First-principles data

Within r²SCAN, V_O in low-density a-InGaZnO4 (5.24 g/cm³) (N = 168 atoms, sample 5, EF − E_CBM = 0, with respect to ½O2) (remark: a learned potential made the glass; not checked against measurements; corrected for the glass's own relaxation) is found to have a site-minimum formation energy, charge +2 of 1.91 eV.